First-principles data

TiSi2C3 (space group Pmm2), on the lattice of ZrSi2C3 / HSE06 / computed band gap: 2.07 eV
AlSiTe$_{3}$ (space group No. 12), +0.5% (001) biaxial strain / r²SCAN0 / computed band gap: 2.55 eV
Ta2CSe2 (space group R-3m) / HSE12s / computed band gap: 0.00 eV
GaB$_{4}$N$_{4}$Sb (space group No. 44) / HISS / computed band gap: 0.00 eV
SnHf$_{2}$S$_{5}$Te (space group No. 1) / HSE06+D3(BJ) / computed band gap: 0.99 eV
PtPd$_{3}$S$_{4}$ (space group No. 69) / HSE06 / computed band gap: 1.04 eV
zinc-blende InSb (space group F-43m), +3.6% uniaxial strain along [110] / HISS+SOC / computed band gap: 0.28 eV [observed: unstrained InSb (zincblende, F-43m): band gap 0.18 eV (298 K)]
ZnAgSbO$_{4}$ (space group No. 82), lattice fixed to that of AgZnAsO$_{4}$ / LDA / computed band gap: 0.00 eV
PbZr$_{3}$Ba$_{4}$O$_{12}$ (space group No. 229), ε_[111] = -1.6%, uniaxial / AM05 / computed band gap: 2.49 eV
Zn2SnGeN4 (space group Pc) / HSE06 / computed band gap: 2.23 eV
Ga3AlN4 (space group P-43m), +0.8% biaxial strain in the (001) plane / PBEsol / computed band gap: 2.22 eV [observed: Al0.25Ga0.75N (alloy): optical gap 4.2 eV (film, nanostructure, 10 K, approximate absorption edge, waveguide layer in GaN quantum dot heterostructure, photoluminescence excitation)]
BiYLi$_{2}$Te$_{4}$ (space group No. 10) / B3PW91 / computed band gap: 2.20 eV
2H-WS2 (space group P63/mmc), +3.6% shear strain between [0001] and [11-20] / DD-RSH-CAM / computed band gap: 1.55 eV [observed: unstrained WS2 (P63/mmc): band gap 1.4 eV (bulk, indirect)]
VTaO$_{5}$ (space group No. 2) / PBE0 / computed band gap: 4.04 eV
Al$_{2}$B$_{3}$N$_{5}$ (space group No. 44), pressurized to 9 GPa / HSE06 / computed band gap: 4.46 eV
GeClI (space group No. 62) / r²SCAN+rVV10 / computed band gap: 2.74 eV
Pt$_{2}$Hf$_{3}$SSe$_{9}$ (space group No. 156), +1% axial strain along [1-100] at fixed cross-section / RS-DDH+SOC / computed band gap: 0.59 eV
GaAlCs$_{2}$F$_{8}$ (space group No. 139) / r2SCAN / computed band gap: 7.15 eV
InLaSe$_{2}$ (space group No. 166) / M06-SX / computed band gap: 1.40 eV
OsPSb (space group Pmn21), on the lattice of OsAsSb / B1WC / computed band gap: 1.07 eV
CoPt3 (space group Pm-3m), +3.6% shear strain between [110] and [001] / HSE12s / computed band gap: 0.00 eV
Cu2Al2SeSTe2 (space group No. 5) / HSE06 / computed band gap: 1.80 eV
Ga$_{2}$Cr (space group No. 191) / HISS / computed band gap: 0.00 eV
LaLiNI (space group No. 160) / r2SCAN / computed band gap: 2.56 eV
AgGaTe2 (space group I-42d), -2.25% uniaxial strain along [110], other dimensions held / GW (G0W0 from HSE06) / computed band gap: 1.51 eV [observed: unstrained AgGaTe2 (chalcopyrite, I-42d): band gap 1.32 eV (300 K)]
α-CO (space group P213), at 1 GPa / vdW-DF3-opt2 / computed band gap: 5.47 eV
LiBaInSb2 (space group I-4m2) / B3PW91 / computed band gap: 0.78 eV
Al2AsSb (space group I-42d), +2.4% biaxial strain in the (001) plane, other dimensions held / HSE06 / computed band gap: 1.78 eV
Zn$_{2}$CdBeSe$_{4}$ (space group No. 160) / MGGAC / computed band gap: 2.37 eV
La3Zn2Ga (space group P4/mmm) / rMS-RPBEl / computed band gap: 0.00 eV
Al$_{5}$InP$_{6}$ (space group No. 21) / HSE06 / computed band gap: 2.30 eV
Al$_{6}$P$_{5}$As (space group No. 115), +1.6% axial strain along [001] at fixed cross-section / RS-DDH / computed band gap: 2.08 eV